Computed values

compound, system, functional, remark, "E_seg at the most stable segregation site, relative to a substitutional site in bulk NiSi (negative if bound) [eV]"
W on the Si site at the (101) twin boundary in MnP-type NiSi, solute coverage of one atom per 1.01 nm², RPBE, not checked against measurements, -1.17